r2SCAN meta-GGA gives a sheet of Sn3TaS4Se4 in Pm, No. 6 (3 layers) an electron work function of 5.5 eV. r2SCAN meta-GGA gives a Pt dopant on an Ag site (next to 12 Ag) in Ag7Au in Fm-3m, No. 225 (1 in 28) a mean density of states in a window of roughly ±0.4 eV centred on E_F of 0.250 states/eV per atom. PET-OMAD-S (machine-learned potential) gives a Sr dopant on a La site in Pt2LaB in P3212, No. 153 (1 in 9) a ΔE_sub of 0.9 eV. r2SCAN+SOC predicts that Y4PtIn3 in P4/mmm has a mean density of states in a window of roughly ±0.4 eV centred on E_F of 0.562 states/eV per atom. DFT (PBEsol) predicts that a (0001) film of Au2Pt3 (about 12 Å thick ({111} on the underlying cubic axes), with Cu for the outermost Pt) has a mean nearest-neighbor separation of 2.667 Å. DFT (PBEsol) gives a (11-20) film of Cs3K2AuAs2 (about 9 Å thick (on the ordered crystal's own axes), with Cu for the outermost Au) a mean nearest-neighbor separation of 2.967 Å, a z_max − z_min of the atomic positions of 6.949 Å and a distance from a substituted site to the nearest host atom in the film of 2.332 Å. DFT (PBEsol) predicts that TiNi in Cmcm has a mean density of states in a window of roughly ±0.4 eV centred on E_F of 0.991 states/eV per atom. HSE06 hybrid DFT gives an ordered AgTe0.5SSe0.5(010) slab in Cmc21, No. 36 (8.4 Å film) a calculated E_gap of 2.2 eV. r2SCAN meta-GGA gives a Sn dopant on a Nb site in MoNbN in P3m1, No. 156 (1 in 9) a mean density of states in a window of roughly ±0.4 eV centred on E_F of 0.595 states/eV per atom. HSE06 hybrid DFT gives an InCdLiSe3(010) slab in Cm, No. 8 (4.2 Å film) a calculated E_g (direct) of 3.128 eV. HSE06 hybrid DFT predicts that a CsCl-type CuGd(110) slab (9.7 Å film) (remark: doubtful: it includes the strain energy of another functional's geometry) has a surface energy per unit area of 0.9 J/m². DFT-LDA gives a (100) film of Al2Ti2Hf (about 7 Å thick (on the ordered crystal's own axes), with In for the outermost Al) a mean density of states in a window of roughly ±0.2 eV centred on E_F of 1.230 states/eV per atom. HSE06 hybrid DFT predicts that a Na2KP(010) slab in Pmmn, No. 59 (12.8 Å film) has an E_vac − E_CBM of 2.0 eV. r2SCAN meta-GGA predicts that a Ga dopant on a Pt site in Ni4PtFe3 in I4/mmm, No. 139 (1 in 4) has a mean density of states in a window of roughly ±0.4 eV centred on E_F of 0.616 states/eV per atom, a spin polarization around the Fermi energy of -55.14 %, a net spin magnetic moment per cell of 48.14 μB and a largest local spin magnetic moment μ_spin of 3.105 μB. DFT (PBEsol) predicts that the (001) surface of Ti4CSb2 in I4/mmm (7.0 Å film) has a mean density of states in a window of roughly ±0.2 eV centred on E_F of 1.057 states/eV per atom. HSE06 hybrid DFT gives a neutral vacant H site in NiLiH3 in Pm-3m, No. 221 (40-atom cell, from the pure elements) (remark: doubtful: it includes the strain energy of another functional's geometry) a formation energy of 0.5 eV.